1. Ti5Al2C3 MAX phase, (0001) surface: the study of a molecule's splitting in DFT (RPBE, on a path from the gas that only a learned potential relaxed) (remark: on the Ti side of (0001)) barrier to splitting gaseous H2O in RPBE 0.00 eV
2. Hf6C5O in C2/m, (131) surface: RPBE (remark: on (131), with the saddle 0.28 eV below the gas) barrier to splitting gaseous H2O in RPBE 0.00 eV
3. V2AlN in P63/mmc, (10-10) surface: RPBE (remark: on (10−10), next to V) barrier to splitting gaseous H2O in RPBE 0.39 eV, barrier to splitting adsorbed H2O in RPBE 0.69 eV, transition-state energy for splitting H2O in RPBE 0.386 eV
4. Ni7Ir3 in C2/m, (11-2) surface: RPBE (remark: on (11−2), O next to Ni, H to Ir) barrier to splitting gaseous H2O in RPBE 0.68 eV, barrier to splitting adsorbed H2O in RPBE 0.80 eV, transition-state energy for splitting H2O in RPBE 0.683 eV
5. Ni5Cu4 in I4/mmm, (301) surface: RPBE (remark: on (301), next to Ni) barrier to splitting gaseous H2O in RPBE 0.81 eV, transition-state energy for splitting H2O in RPBE 0.81 eV
6. Pd16S7 in I-43m, (111) surface: RPBE (remark: on the Pd side of (111), O next to Pd, H to S) barrier to splitting gaseous H2O in RPBE 0.57 eV, barrier to splitting adsorbed H2O in RPBE 1.08 eV, transition-state energy for splitting H2O in RPBE 0.572 eV
7. Fe6CoGe in P4/mmm, (112) surface: RPBE (remark: on (112), next to Fe) barrier to splitting gaseous H2O in RPBE 0.43 eV, barrier to splitting adsorbed H2O in RPBE 0.57 eV, transition-state energy for splitting H2O in RPBE 0.43 eV
8. MgHf in P4/nmm, (001) surface: RPBE (remark: on (001), nearest to Mg) barrier to splitting gaseous H2O in RPBE 0.07 eV, barrier to splitting adsorbed H2O in RPBE 0.45 eV, transition-state energy for splitting H2O in RPBE 0.069 eV
9. W3NiB3 in Cmcm, (130) surface: RPBE (remark: on (130), O next to W, H to Ni and W) barrier to splitting gaseous H2O in RPBE 0.21 eV, barrier to splitting adsorbed H2O in RPBE 0.68 eV, transition-state energy for splitting H2O in RPBE 0.214 eV, energy of H2O's fragments side by side in RPBE -0.82 eV
10. MnP-type iridium monosilicide, (011) surface: RPBE (remark: on (011), with the saddle 0.10 eV below the gas) barrier to splitting gaseous H2O in RPBE 0.00 eV
11. MnFe6Ga6 in Immm, (010) surface: RPBE (remark: on the Ga side of (010), next to Fe) barrier to splitting gaseous H2O in RPBE 0.57 eV, barrier to splitting adsorbed H2O in RPBE 0.71 eV, transition-state energy for splitting H2O in RPBE 0.565 eV, energy of H2O's fragments side by side in RPBE -0.91 eV
12. rock-salt hafnium carbide, (100) surface: RPBE (remark: on (100), with the saddle 0.02 eV below the gas) barrier to splitting gaseous H2O in RPBE 0.00 eV